Computed values

With r2SCAN, we obtain for Au2GaBi (C2/m) a CIE 1976 lightness of 91, a CIE a* of -1, a b* coordinate in CIELAB colour space of 1 and a metric chroma C*ab of 2. Calculations on hexagonal HfNb4S8 (P6_3/mmc) with r2SCAN yield an atomization energy per atom with SOC of 5.68 eV per atom. Calculations on orthorhombic CaCuIn2 (Cmcm) with r2SCAN yield a plasma frequency of 4.50 eV, a square root of the mean-square Fermi velocity of 7.70 ×10⁵ m/s, a resistivity–mean free path product (ρλ) of 19.9 ×10⁻¹⁶ Ω m², an ωp,min of 4.07 eV, a largest principal plasma frequency of 5.05 eV and a ρλ product along the best axis of 16.3 ×10⁻¹⁶ Ω m². Calculations on orthorhombic LaPdCu2 (Cmcm) with r2SCAN yield a modulus of the palladium nuclear quadrupole coupling e²Qq/h of 172 MHz, a highest-frequency Pd NQR line of 51.3 MHz, a Vzz at the Cu nucleus of -1.05 ×10²¹ V/m², an electric field gradient asymmetry η at the copper nucleus of 0.28, a modulus of the copper nuclear quadrupole coupling e²Qq/h of 5.58 MHz and a highest-frequency Cu NQR line of 2.82 MHz. With r2SCAN, we obtain for tetragonal BaLaMg2Rh (P4/mmm) (remark: metallic, and in good metals electrons carry most of the heat) a B/G of 1.85, a longitudinal wave speed cL of 3.85 km s⁻¹, a speed of sound (transverse waves) of 2.16 km s⁻¹, an average speed of sound of 2.40 km s⁻¹, a θD of 229 K and a κph,min of 0.47 W m-1 K-1. With r2SCAN, we obtain for hexagonal ScMgAg (P-62m) an absorption cross section per particle volume (C_abs/V) for a small sphere immersed in water, 400 to 700 nm of 28 μm²/μm³ and an absorption cross section per particle volume (C_abs/V) for a small sphere immersed in water, 700 to 1350 nm of 5.0 μm²/μm³. Calculations on hexagonal EuTl2 (P6_3/mmc) with r2SCAN yield a Eu-5d N(EF) per eV per Eu atom of 0.19, a Eu-4f N(EF) per eV per Eu atom of 0.11, a Tl-6s N(EF) per eV per Tl atom of 0.029 and a Tl-6p N(EF) per eV per Tl atom of 0.10. Calculations on rhombohedral Mg16Al13 (R3m) with r2SCAN yield an enthalpy of formation of -0.01 eV per atom. Calculations on tetragonal YZr2Al2 (P4/mbm) with r2SCAN yield a G of 62.5 GPa, a Young modulus of 153 GPa, a Poisson's ratio ν of 0.22, a mass density of 4.91 g/cm^3, a B of 90.5 GPa and an elastic anisotropy (universal index) of 0.25. Calculations on Ba2SrPd4Bi3 (P-4m2) with r2SCAN+rVV10 yield a plasma frequency of 2.81 eV, a square root of the mean-square Fermi velocity of 4.17 ×10⁵ m/s, a resistivity–mean free path product (ρλ) of 27.7 ×10⁻¹⁶ Ω m², an ωp,min of 2.01 eV, a largest principal plasma frequency of 3.14 eV and a ρλ product along the best axis of 22.0 ×10⁻¹⁶ Ω m². With r2SCAN+rVV10, we obtain for orthorhombic Cs2Bi2MnS5 (Pnma) an elastic stiffness C11 of 52.0 GPa, an elastic stiffness C12 of 23.0 GPa, an elastic stiffness C13 of 20.3 GPa, an elastic stiffness C22 of 65.7 GPa, an elastic stiffness C23 of 19.3 GPa and an elastic stiffness C33 of 57.4 GPa. Calculations on tetragonal CePu4Co3 (P4/mbm) with r2SCAN yield a plutonium 5f occupation number per atom of 5.3, a normalized first moment of the occupied Pu 5f projected density of states about EF of -1.19 eV, a cobalt 3d occupation number per atom of 7.8 and a normalized first moment of the occupied Co 3d projected density of states about EF of -1.99 eV. With r2SCAN+rVV10, we obtain for TlTaS4 (C2/c) an n-type DOS effective mass of 2.1 mₑ, an effective conduction band density of states (300 K) of 7.6e+19 cm^-3, a splitting between the lowest and second-lowest conduction bands of 0.36 eV, a mh* of 1.2 mₑ, a density of states effective mass of holes of 2.8 mₑ and an effective density of states for holes at T = 300 K of 1.2e+20 cm^-3. With r2SCAN+SOC, we obtain for KSe2Br4 (P1) a valence-band spin splitting of 6 meV, a k-linear spin-splitting coefficient of the valence band of 0.05 eV Å and a CB spin splitting of 53 meV. With r2SCAN+U, we obtain for BaCe2O4 (Pnma) an energy above the convex hull of 0.0 meV per atom and a mass density of 6.54 g/cm^3. With r2SCAN, we obtain for orthorhombic BaH2P2O6·2H2O (C222_1) a Vzz at the Ba nucleus of -3.79 ×10²¹ V/m², an electric field gradient asymmetry η at the barium nucleus of 0.73, a modulus of the barium nuclear quadrupole coupling e²Qq/h of 21.6 MHz, a highest-frequency Ba NQR line of 11.7 MHz, a Vzz at the P nucleus of 3.32 ×10²¹ V/m² and an electric field gradient asymmetry η at the phosphorus nucleus of 0.18.